Simulation summary

binary-encounter-Bethe (BEB) theory on G0W0 levels//ωB97X-D3(BJ) gives gaseous TiEtCl3 (name: trichloro(ethyl)titanium) (remark: not checked against measurements) an electron-impact ionization rate constant (Maxwellian EEDF, T$_{e}$ = 2 eV) of 3.3e-16 m³/s, an electron-impact ionization rate constant (Maxwellian EEDF, T$_{e}$ = 3 eV) of 3.3e-15 m³/s, an electron-impact ionization rate constant (Maxwellian EEDF, T$_{e}$ = 5 eV) of 2.5e-14 m³/s and an electron-impact ionization rate constant (Maxwellian EEDF, T$_{e}$ = 10 eV) of 1.3e-13 m³/s.
PBEsol on HSE06 geometries gives N$_{O}$–Va$_{Al}$ in θ-aluminum(III) oxide (charge +3, spin 1/2, on the Al site with 4 O at a mean 1.77 Å and the O site with 3 Al at a mean 1.83 Å, about Cs symmetry) an integrated spin density summed over all Al sites of 0.03 electrons, an integrated spin density summed over all N sites of 0.44 electrons and an integrated spin density summed over all O sites of 0.53 electrons.
optB88-vdW//rev-vdW-DF2 gives the reaction SiClI* → SiI* + Cl* on Sc/Si-terminated ScSi(010) (axes c < a < b) (remark: not checked against measurements) a reaction energy relative to isolated adsorbed species, without coadsorbate interactions of -1.70 eV.
rev-vdW-DF2 on r2SCAN+rVV10 geometries predicts that the reaction B-C + CH3OH → B-OCH3 + H-C of one molecule with one B-C bond in H-containing amorphous SiBCN (8 at.% H, simulated as Si$_{28}$B$_{24}$N$_{54}$C$_{8}$H$_{10}$) (at one 1.6 Å bond picked as typical, with the attacked B bonded to 2 N and 1 C, and the leaving C to 2 B and 2 Si at angles of 92°, 118° and 121° to the bond) (remark: not checked against measurements; the glass is a bond-switching model; other bonds change too; this glass's gap and easiest reactions may be those of defects) has an energy of the unreacted molecule adjacent to the bond vs. the isolated molecule and guest-free glass of -0.89 eV.
r2SCAN+rVV10 gives the band of the bend of CH bonded to two C and Ru (mixed with the wag of CH2 bonded to two C; the 3rd highest in wavenumber of 7 such; 2 modes per cell) at the reacting site after the step Ru(chd)(CO)3 → Ru(chd)(CO)2* + CO (chd = 1,3-cyclohexadiene) on β-Si3N4(0001) with 6.0 NH2 and 6.0 NH per nm² (1.5 nm² cell) (remark: such values missed their lab check in r2SCAN+rVV10; the product may have lower forms) a harmonic freq. (intensity-weighted avg.) of 1148 cm⁻¹.
r2SCAN meta-GGA predicts that a Zn atom (bonded to 5 O; to 4 O without the defect; 3.85 Å from the defect) at an O vacancy (charge +2; the missing O was bonded to 2 Ga and 2 Zn; nearest metals Ga at 1.7 Å, Zn at 2.1 Å, Ga at 2.5 Å, Zn at 2.7 Å and Ga at 3.1 Å) in underdense amorphous InGaZnO$_{4}$ of density 4.75 g/cm³ (remark: not checked against measurements; a learned potential made the glass; includes a lasting rearrangement of the glass; without the cell's charged background, about 0.2 eV higher per unit of positive charge; with the core hole its sign may differ) has an initial-state Zn 1s core-level binding energy shift relative to the Zn average in the defect-free film of 0.31 eV and an initial-state chemical shift of the Zn 1s XPS binding energy from the same atom's defect-free value of 0.01 eV.
r2SCAN meta-GGA predicts that B on Al's site next to Hf on Al's site in wurtzite AlN [P63mc] (charge -1, atom: N with 1 B at 1.67 Å, 2 Al at 1.89 Å and 1 Hf at 2.07 Å, 1.7 Å from the defect) (remark: the ground state's spin is unsure) has a N Bader charge q (ground state) of -2.12 e and a shift in the QTAIM atomic charge of N from its value in the defect-free crystal of 0.28 e.
r2SCAN meta-GGA gives an ordered alloy with As on 1 of 16 Mo sites in Mo [Im-3m] (neutral Mo15As cell of symmetry Pm-3m, in tension along [100], other stresses relaxed) a spacing of the Mo-Mo neighbours stretched most by the load at 12.5% strain in tension of 3.577 Å, a spacing of the Mo-Mo neighbours stretched most by the load at 13.4% strain in tension of 3.607 Å, a spacing of the Mo-Mo neighbours stretched most by the load at 15% strain in tension of 3.658 Å and a spacing of the Mo-Mo neighbours stretched most by the load at 17.5% strain in tension of 3.704 Å.